At the r2SCAN+rVV10 level, the reaction O-Hf(C5H5)(NMe2)2* + H → O-Hf(C5H5)(NMe2)* + HNMe2 (ligand's removal by a hydrogen atom; following O-H* + HfCp(NMe2)3 → O-Hf(C5H5)(NMe2)2* + HNMe2; the grafted Hf is bonded to one O of the surface) on hydroxylated α-cristobalite SiO2(101) with 4.9 single silanols per nm² (1.63 nm² simulation cell) (remark: not checked against measurements; the surface has already gained unpaired spins) shows an adsorption energy before reaction (negative if bound) of -0.60 eV.
According to r²SCAN, an O atom (bonded to 2 In and 1 Ga; 1.70 Å from the defect) at interstitial H (charge -1; as a hydroxyl; nearest metals Zn at 2.5 Å, Zn at 2.6 Å, In at 2.6 Å, In at 2.8 Å and Ga at 2.9 Å) in amorphous InGaZnO4 (remark: not checked against measurements; a learned potential made the glass; metals trap two of the electrons, and in HSE06 such forms are almost never as stable as charge +1; includes a lasting rearrangement of the glass; without the cell's charged background, about 0.2 eV higher per unit of positive charge; with the core hole its sign may differ) has an O 1s XPS binding energy shift (initial-state approximation) referenced to the mean of all O sites in the defect-free film of -0.24 eV and an initial-state O 1s core-level binding energy shift relative to the same atom in the defect-free structure of 0.03 eV.
According to r2SCAN+rVV10, the etch step (*Si)2SiCl2 + Cl(g) → (*Si)SiCl3 + *Si• (Cl• breaking the Si-Si back bond; once the site has reacted with 1 Cl2) on Si(100)(2×1)-Cl, one Cl atop each dimer atom (in-plane supercell area: 1.18 nm2) (remark: not checked against measurements; includes the strain of a crowded layer; without the halogen atom's spin-orbit coupling) has an adsorption energy before reaction (negative if bound) of -0.44 eV.
At the PBEsol level, ZrO2, polar orthorhombic phase (Pca21) (epitaxially strained to the (001) plane of the polar phase at -1% biaxial strain, in its own lowest-energy orientation) (remark: not checked against measurements) shows a calculated band-gap energy of 3.85 eV.
According to RPBE ΔSCF on r2SCAN+rVV10 geometries, a Si atom (in H4NSi2; bonded to H and N, and to 2 N of the surface) of reacted trisilylamine (split into SiH2 (on N and Ta), 3 × H (on Ta) and H4NSi2 (on N and Ta)) on bare cubic TaN(100), distorted (coverage 0.65 per nm²) (remark: not checked against measurements; the thin slab distorts; the surface is metastable, as it has a lower form; the slab is probably too thin, so it may be 0.4 eV off; other products may be lower) has a ΔE_B(Si 2p3/2) relative to Si bound to 3 H and N in gaseous SiH3(NSi2H6), after adding the work function Φ of the adsorbate-free surface of -2.63 eV.
According to HSE06 on r2SCAN geometries, an O atom (bonded to 1 In and 3 Zn at 1.97 to 2.06 Å) in a-InZnO (In:Zn = 1:5) (quenched structure 1, no defects) (remark: such values missed their lab check; a learned potential made the glass; the sign means little, as η is near 1) has a ¹⁷O quadrupolar coupling constant C_Q of -2.42 MHz.
At the PBE0-D3(BJ) level, the gas-phase reaction Sn(NEtMe)2 → Sn(NEtMe) + NEtMe (remark: not checked against measurements) shows a BDE_298 of 236.8 kJ mol⁻¹ and a reaction entropy change at 298 K, 1 bar of 206 J/(mol K).
At the RPBE//rev-vdW-DF2 level, the reaction O2* → 2 O* on Ru(0001) precovered with 1.3 chd per nm² (1.59 nm² cell, chd: 1,3-cyclohexadiene) (remark: the search may have missed a lower arrangement of the layer; the saddle is mainly another motion than the bond's breaking) shows a transition-state energy relative to the separately adsorbed products of 3.62 eV.
At the ωB97M-V/SMD//B3LYP-D4 with 12 explicit outer waters level, aqueous [RuF5(OH)]²⁻ (octahedral, triplet) shows a total intrinsic atomic orbital (IAO) charge on the outer waters of -0.41 e.
According to transition-state theory on ωB97M-V//PBE0-D3(BJ), the gas-phase reaction SeF2 + H2O → SeF(OH) + HF (remark: not checked against measurements; the barrier from the reactants' complex may be much higher) has a base-10 logarithm of the per-molecule reaction rate in s⁻¹ at 200 °C and p(co-reactant) = 100 Pa of -9.5, a base-10 logarithm of the per-molecule reaction rate in s⁻¹ at 300 °C and p(co-reactant) = 100 Pa of -7.3 and a base-10 logarithm of the per-molecule reaction rate in s⁻¹ at 400 °C and p(co-reactant) = 100 Pa of -5.8.
At the binary-encounter-Bethe (BEB) theory on Hartree-Fock orbitals with an ωB97M-V threshold level, gaseous In(hfac) (name: (hexafluoroacetylacetonato)indium) (remark: not checked against measurements) shows an electron-impact ionisation rate coefficient for Maxwellian electrons at kT = 2 eV of 2.8e-16 m³/s, an electron-impact ionisation rate coefficient for Maxwellian electrons at kT = 3 eV of 2.2e-15 m³/s, an electron-impact ionisation rate coefficient for Maxwellian electrons at kT = 5 eV of 1.5e-14 m³/s and an electron-impact ionisation rate coefficient for Maxwellian electrons at kT = 10 eV of 8.9e-14 m³/s.
According to PBEsol, the band of the bend of NH bonded to two Si (the highest in wavenumber of 3 such; one mode per cell) on amorphous Si3N4 surface terminated with 4.3 NH2 and 4.3 NH groups per nm² (slab model with a cell area of 1.2 nm²) (remark: not checked against measurements; one small patch, and a learned potential made the glass) has a per-cell infrared absorption intensity for light polarized normal to the surface of 1.6 km/mol.
At the HSE06 + Boltzmann transport with a constant mean free path level, La2Zn5Sn (#63) (after r2SCAN structural relaxation, unit cell with a < c < b) (remark: the same calculation in r2SCAN missed its lab check; the mean Hall coefficient's sign depends on the scattering that is assumed; so anisotropic that a polycrystal's value can lie far from the mean) shows an ordinary Hall effect (OHE) coefficient in a weak a-axis magnetic field at 295 K (negative for electrons) of -3.79 ×10⁻¹⁰ m³/C, a low-field ordinary Hall constant at 295 K for a field applied along the b direction (positive if hole-like) of 2.73 ×10⁻¹⁰ m³/C, a low-field ordinary Hall coefficient R_H at 295 K for B ∥ c of 1.32 ×10⁻¹⁰ m³/C and an ordinary Hall effect (OHE) coefficient averaged over orientations at 295 K (weak field, negative for electrons) of 0.090 ×10⁻¹⁰ m³/C.
According to harmonic transition-state theory on optB88-vdW//rev-vdW-DF2, the reaction Al(iPr-amd)I2* → Al(iPr-amd)I* + I* on Al/Co-terminated CoAl(110) (iPr-amd: N,N'-diisopropylacetamidinate) (remark: the same calculation in rev-vdW-DF2 missed its lab check on barriers; an adsorbate has partly split; the program warned about an electronic state) has a log10 k_fwd (s⁻¹) at 200 °C of 11.1, a log10 k_fwd (s⁻¹) at 300 °C of 11.4 and a log10 k_fwd (s⁻¹) at 400 °C of 11.6.
According to r²SCAN, Y- and F-doped o-ZrO2 (Pca2₁), Y on 12.5% of cation sites and F on 6.25% of anion sites (zero pressure, one Zr28Y4O60F4 SQS) (remark: not checked against measurements) has a mean electronic dielectric constant of 4.77.
At the rev-vdW-DF2 level, HCO on Mo(110) with 1.7 preadsorbed (CH3)3CN per nm² (periodic surface cell of 1.75 square nanometres) shows a q_Bader(ads) of -1.22 e, a work function shift upon adsorption of -0.03 eV and an upper end of the adsorbate's harmonic vibrational spectrum of 2923 cm^-1.